Computed values

| crystal | symmetry | theory | ΔE<sub>f</sub> [eV per atom] |
|---|---|---|---|
| CoNi<sub>4</sub>Ru<sub>3</sub> | Cmm2, No. 35 | PET-OMat-S (machine-learned potential) | 0.11 |